First-principles data

InGaZnO4 with an amorphous structure, mean spectrum of 8 random O atoms, quenched structure 2, no defects, broadening of 1 eV, energy axis shifted so the ZnO peak matches experiment
functional: r2SCAN with a full core hole
remark: not checked against measurements; a learned potential made the glass
O K-edge absorption cross section at the 1st of 2 peaks: 0.91 Mb
σ_peak (O K-edge, 2nd of 2 peaks): 0.84 Mb